Computed values

Crystal & System & Functional & Remark & Core-level W 4f7/2 binding energy (from the Fermi level, calibrated to one measured line) [eV] & Core-level W 4f7/2 binding-energy shift (relative to the substrate's own line) [eV] \\
\hline
bare W(110) & surface W atom (bonded to 10 W, and to 2 Cl of the adsorbate; 0.1 Å above the adsorbate-free surface's top heavy atom) beside the adsorbed product of the step MoCl3* → MoCl2* + Cl* (earlier: MoCl5 dissociates at its bond to Cl, then the fragment gives Cl to the face), coverage 0.88 per nm² & PBEsol ΔSCF on r²SCAN+rVV10 geometries & its lab check passed, but had no case like this; one Cl had left the Mo atom beforehand, which the equation doesn't show; the product may have lower forms & 31.47 & 0.08 \\